DFT results

| Formula | Symmetry | Case | Functional | Remark | Formation energy from the elements [eV per atom] | experiment |
|---|---|---|---|---|---|---|
| TaNb₇N₈ | Pmm2 | - | DFT (PBE) | doubtful: it includes the strain energy of another functional's geometry | -1.31 | - |
| SnSi₂Ge₃ | I4̄m2 | - | DFT-LDA | doubtful: it includes the strain energy of another functional's geometry | 0.08 | - |
| SnGeS₂Se₂ | Pm | 2D sheet, 1-layer slab | PBE+D3(BJ) | - | -0.24 | - |
| tetradymite-type Bi₂Se₂Te | - | 2D sheet, 1-layer slab | r2SCAN+D3(BJ) | - | -0.29 | - |
| Mg₆SiGe₂ | Immm | - | DFT (PBE) | doubtful: it includes the strain energy of another functional's geometry | -0.23 | - |
| MgGeAsP | I2₁2₁2₁ | - | SevenNet-0 (machine-learned potential) | - | -0.31 | - |
| c-BAs | - | - | PET-OMAD-S+D3(BJ) (machine-learned potential) | - | -0.03 | - |
| alpha-GeSe | - | - | SCAN | doubtful: it includes the strain energy of another functional's geometry | -0.17 | formation enthalpy = -50.3 kJ/mol, or -0.26066 eV/atom (298.15 K) |
| Suzuki-type Na₆CdCl₈ | - | - | PBE+D3(BJ) | doubtful: it includes the strain energy of another functional's geometry | -1.80 | - |
| HfZrSe₂Te₂ | P2/m | 2D sheet, 1-layer slab | DFT (PBE) | doubtful: it includes the strain energy of another functional's geometry | -1.08 | - |
| ZnCd₃O₄ | P4̄3m | - | r2SCAN meta-GGA | - | -1.28 | - |
| CoPt₂Ni | Pmmm | - | DFT (PBEsol) | - | -0.09 | - |
| Ca2SnO4 | Pbam | - | r2SCAN+rVV10 | - | -2.80 | - |
| YNi₂B₂C | I4/mmm | - | PBE+rVV10L | doubtful: it includes the strain energy of another functional's geometry | -0.54 | - |
| HfZrBr₃Cl₅ | P1 | - | PET-MAD-S 1.6+D3(BJ) (machine-learned potential) | - | -2.03 | - |
| SiGe₃C₄ | - | 2D sheet | PET-MAD-S 1.6 (machine-learned potential) | - | 0.66 | - |